When a Zn atom (bonded to 4 O; 3.56 Å from the defect) at an O vacancy holding two H (charge 0; as two H on metals; the missing O was bonded to 1 Ga and 3 Zn; nearest metals Ga at 1.6 Å, Zn at 2.1 Å, Zn at 2.2 Å, Zn at 3.0 Å and Zn at 3.5 Å) in amorphous Ga-Zn-O with Ga:Zn = 1:5 is calculated with LAK on r2SCAN geometries (remark: such values missed their lab check; a learned potential made the glass; includes a lasting rearrangement of the glass), the ⁶⁷Zn quadrupolar coupling constant C_Q is 17.5 MHz.